Task: estimate the PBEsol + Boltzmann transport result for hcp calcium.
Answer: phonon-limited resistivity at 673 K (along a) 19.8 μΩ cm, phonon-limited resistivity at 673 K (along c) 17.0 μΩ cm and phonon-limited resistivity at 673 K (averaged over directions) 18.8 μΩ cm

Q: What does r²SCAN + Boltzmann transport give for Ni2LuSi2 (I4/mmm) (remark: this method missed its lab check)?
A: The phonon-limited resistivity at 673 K (along a) is 45.8 μΩ cm, the phonon-limited resistivity at 673 K (along c) is 25.6 μΩ cm and the phonon-limited resistivity at 673 K (averaged over directions) is 36.3 μΩ cm.

Task: estimate the RPBE + Boltzmann transport result for Ni2ScSi2 (I4/mmm) (remark: the same calculation in r2SCAN missed its lab check).
Answer: phonon-limited resistivity at 673 K (along a) 51.0 μΩ cm, phonon-limited resistivity at 673 K (along c) 27.0 μΩ cm and phonon-limited resistivity at 673 K (averaged over directions) 39.4 μΩ cm

Task: estimate the r²SCAN + Boltzmann transport result for Ni4LuB (P6/mmm) (remark: this method missed its lab check).
Answer: phonon-limited resistivity at 673 K (along a) 64.1 μΩ cm, phonon-limited resistivity at 673 K (along c) 25.3 μΩ cm and phonon-limited resistivity at 673 K (averaged over directions) 42.4 μΩ cm

Q: What does r²SCAN + Boltzmann transport give for Co2CaSi2 (I4/mmm) (remark: this method missed its lab check)?
A: The phonon-limited resistivity at 673 K (along a) is 35.1 μΩ cm, the phonon-limited resistivity at 673 K (along c) is 21.4 μΩ cm and the phonon-limited resistivity at 673 K (averaged over directions) is 28.9 μΩ cm.

Task: estimate the RPBE + Boltzmann transport result for SnNi2Li (Fm-3m) (remark: the same calculation in r2SCAN missed its lab check; the lattice has imaginary phonons at 295 K in one or more functionals).
Answer: phonon-limited resistivity at 673 K 23.1 μΩ cm

Task: estimate the r²SCAN + Boltzmann transport result for CaNi2P2 (I4/mmm) (remark: this method missed its lab check).
Answer: phonon-limited resistivity at 673 K (along a) 44.4 μΩ cm, phonon-limited resistivity at 673 K (along c) 23.8 μΩ cm and phonon-limited resistivity at 673 K (averaged over directions) 34.5 μΩ cm

Task: estimate the PBEsol + Boltzmann transport result for φ-In2Ag (I4/mcm) (remark: the same calculation in r2SCAN missed its lab check).
Answer: phonon-limited resistivity at 673 K (along a) 21.4 μΩ cm, phonon-limited resistivity at 673 K (along c) 23.6 μΩ cm and phonon-limited resistivity at 673 K (averaged over directions) 22.1 μΩ cm

Task: estimate the RPBE + Boltzmann transport result for alpha-titanium silicocarbide (remark: the same calculation in r2SCAN missed its lab check).
Answer: phonon-limited resistivity at 673 K (along a) 44.1 μΩ cm, phonon-limited resistivity at 673 K (along c) 60.7 μΩ cm and phonon-limited resistivity at 673 K (averaged over directions) 48.5 μΩ cm

Q: What does PBEsol + Boltzmann transport give for ScRu2 (P63/mmc) (remark: the same calculation in r2SCAN missed its lab check; the mean free path is too short for Boltzmann transport to be reliable)?
A: The phonon-limited resistivity at 673 K (along a) is 159 μΩ cm, the phonon-limited resistivity at 673 K (along c) is 94.7 μΩ cm and the phonon-limited resistivity at 673 K (averaged over directions) is 130 μΩ cm.

Task: estimate the PBEsol + Boltzmann transport result for Hf2PbC (P63/mmc) (remark: the same calculation in r2SCAN missed its lab check).
Answer: phonon-limited resistivity at 673 K (along a) 28.3 μΩ cm, phonon-limited resistivity at 673 K (along c) 103 μΩ cm and phonon-limited resistivity at 673 K (averaged over directions) 37.3 μΩ cm

Task: estimate the r²SCAN + Boltzmann transport result for Al3Cu2 (P-3m1) (remark: this method missed its lab check).
Answer: phonon-limited resistivity at 673 K (along a) 15.3 μΩ cm, phonon-limited resistivity at 673 K (along c) 18.9 μΩ cm and phonon-limited resistivity at 673 K (averaged over directions) 16.4 μΩ cm

Q: What does r²SCAN + Boltzmann transport give for Al3Os2 (I4/mmm) (remark: this method missed its lab check)?
A: The phonon-limited resistivity at 673 K (along a) is 24.5 μΩ cm, the phonon-limited resistivity at 673 K (along c) is 102 μΩ cm and the phonon-limited resistivity at 673 K (averaged over directions) is 32.8 μΩ cm.

Q: What does r²SCAN + Boltzmann transport give for Pt5Ca (P6/mmm) (remark: this method missed its lab check)?
A: The phonon-limited resistivity at 673 K (along a) is 48.9 μΩ cm, the phonon-limited resistivity at 673 K (along c) is 33.2 μΩ cm and the phonon-limited resistivity at 673 K (averaged over directions) is 42.2 μΩ cm.

Q: What does PBEsol + Boltzmann transport give for PdLa (Cmcm) (remark: the same calculation in r2SCAN missed its lab check)?
A: The phonon-limited resistivity at 673 K (along a) is 49.6 μΩ cm, the phonon-limited resistivity at 673 K (along b) is 61.2 μΩ cm, the phonon-limited resistivity at 673 K (along c) is 37.2 μΩ cm and the phonon-limited resistivity at 673 K (averaged over directions) is 47.3 μΩ cm.

Q: What does r²SCAN + SOC + Boltzmann transport give for Ga2InAu2 (P63/mmc) (remark: the same calculation in r2SCAN missed its lab check)?
A: The phonon-limited resistivity at 673 K (along a) is 23.4 μΩ cm, the phonon-limited resistivity at 673 K (along c) is 59.2 μΩ cm and the phonon-limited resistivity at 673 K (averaged over directions) is 29.3 μΩ cm.

Task: estimate the r²SCAN + SOC + Boltzmann transport result for Pd2CaP2 (I4/mmm) (remark: the same calculation in r2SCAN missed its lab check).
Answer: phonon-limited resistivity at 673 K (along a) 74.6 μΩ cm, phonon-limited resistivity at 673 K (along c) 28.9 μΩ cm and phonon-limited resistivity at 673 K (averaged over directions) 48.8 μΩ cm

Q: What does r²SCAN + Boltzmann transport give for LuRh3B2 (P6/mmm) (remark: this method missed its lab check; the mean free path is too short for Boltzmann transport to be reliable)?
A: The phonon-limited resistivity at 673 K (along a) is 213 μΩ cm, the phonon-limited resistivity at 673 K (along c) is 39.1 μΩ cm and the phonon-limited resistivity at 673 K (averaged over directions) is 85.8 μΩ cm.

Task: estimate the r²SCAN + Boltzmann transport result for epsilon-Ti2N (P42/mnm) (remark: this method missed its lab check).
Answer: phonon-limited resistivity at 673 K (along a) 99.7 μΩ cm, phonon-limited resistivity at 673 K (along c) 35.0 μΩ cm and phonon-limited resistivity at 673 K (averaged over directions) 61.7 μΩ cm

Task: estimate the PBEsol + Boltzmann transport result for Pt2Al3 (P-3m1) (remark: the same calculation in r2SCAN missed its lab check).
Answer: phonon-limited resistivity at 673 K (along a) 12.7 μΩ cm, phonon-limited resistivity at 673 K (along c) 22.5 μΩ cm and phonon-limited resistivity at 673 K (averaged over directions) 14.9 μΩ cm

Q: What does r²SCAN + SOC + Boltzmann transport give for AlB2-type tantalum diboride (remark: the same calculation in r2SCAN missed its lab check; the phonons aren't converged)?
A: The phonon-limited resistivity at 673 K (along a) is 34.1 μΩ cm, the phonon-limited resistivity at 673 K (along c) is 31.7 μΩ cm and the phonon-limited resistivity at 673 K (averaged over directions) is 33.3 μΩ cm.

Task: estimate the RPBE + Boltzmann transport result for hexagonal Laves phase Be2Re (remark: the same calculation in r2SCAN missed its lab check).
Answer: phonon-limited resistivity at 673 K (along a) 47.2 μΩ cm, phonon-limited resistivity at 673 K (along c) 32.4 μΩ cm and phonon-limited resistivity at 673 K (averaged over directions) 41.0 μΩ cm

Task: estimate the r²SCAN + Boltzmann transport result for Be2Nb3 (P4/mbm) (remark: this method missed its lab check; the mean free path is too short for Boltzmann transport to be reliable).
Answer: phonon-limited resistivity at 673 K (along a) 116 μΩ cm, phonon-limited resistivity at 673 K (along c) 67.6 μΩ cm and phonon-limited resistivity at 673 K (averaged over directions) 93.5 μΩ cm

Q: What does PBEsol + Boltzmann transport give for Ru2YSi2 (I4/mmm) (remark: the same calculation in r2SCAN missed its lab check)?
A: The phonon-limited resistivity at 673 K (along a) is 45.2 μΩ cm, the phonon-limited resistivity at 673 K (along c) is 26.0 μΩ cm and the phonon-limited resistivity at 673 K (averaged over directions) is 36.2 μΩ cm.

Task: estimate the RPBE + Boltzmann transport result for Zr4Al3 (P6/mmm) (remark: the same calculation in r2SCAN missed its lab check).
Answer: phonon-limited resistivity at 673 K (along a) 83.1 μΩ cm, phonon-limited resistivity at 673 K (along c) 41.5 μΩ cm and phonon-limited resistivity at 673 K (averaged over directions) 62.3 μΩ cm

Q: What does RPBE + Boltzmann transport give for eta2-AlCu (remark: the same calculation in r2SCAN missed its lab check)?
A: The phonon-limited resistivity at 673 K (xx, along a) is 16.2 μΩ cm, the phonon-limited resistivity at 673 K (yy, along b) is 11.1 μΩ cm, the phonon-limited resistivity at 673 K (zz) is 13.4 μΩ cm, the phonon-limited resistivity at 673 K (xz) is 1.81 μΩ cm and the phonon-limited resistivity at 673 K (averaged over directions) is 13.1 μΩ cm.

Q: What does RPBE + Boltzmann transport give for D022-Ga3Ti (remark: the same calculation in r2SCAN missed its lab check)?
A: The phonon-limited resistivity at 673 K (along a) is 32.2 μΩ cm, the phonon-limited resistivity at 673 K (along c) is 35.9 μΩ cm and the phonon-limited resistivity at 673 K (averaged over directions) is 33.3 μΩ cm.

Task: estimate the r²SCAN + Boltzmann transport result for C54-titanium disilicide (with a the shortest axis and c the longest) (remark: this method missed its lab check).
Answer: phonon-limited resistivity at 673 K (along a) 26.0 μΩ cm, phonon-limited resistivity at 673 K (along b) 28.9 μΩ cm, phonon-limited resistivity at 673 K (along c) 29.6 μΩ cm and phonon-limited resistivity at 673 K (averaged over directions) 28.1 μΩ cm

Task: estimate the RPBE + Boltzmann transport result for Al2Mg (I41/amd) (remark: the same calculation in r2SCAN missed its lab check).
Answer: phonon-limited resistivity at 673 K (along a) 15.1 μΩ cm, phonon-limited resistivity at 673 K (along c) 17.2 μΩ cm and phonon-limited resistivity at 673 K (averaged over directions) 15.7 μΩ cm

Q: What does r²SCAN + Boltzmann transport give for palladium silicide (Pd2Si) (P-62m) (remark: this method missed its lab check; the phonons aren't converged)?
A: The phonon-limited resistivity at 673 K (along a) is 57.3 μΩ cm, the phonon-limited resistivity at 673 K (along c) is 43.1 μΩ cm and the phonon-limited resistivity at 673 K (averaged over directions) is 51.6 μΩ cm.

Task: estimate the r²SCAN + SOC + Boltzmann transport result for SrAg2Ge2 (I4/mmm) (remark: the same calculation in r2SCAN missed its lab check).
Answer: phonon-limited resistivity at 673 K (along a) 36.8 μΩ cm, phonon-limited resistivity at 673 K (along c) 21.2 μΩ cm and phonon-limited resistivity at 673 K (averaged over directions) 29.5 μΩ cm

Q: What does RPBE + Boltzmann transport give for MgIn (P4/mmm) (remark: the same calculation in r2SCAN missed its lab check)?
A: The phonon-limited resistivity at 673 K (along a) is 13.2 μΩ cm, the phonon-limited resistivity at 673 K (along c) is 16.5 μΩ cm and the phonon-limited resistivity at 673 K (averaged over directions) is 14.2 μΩ cm.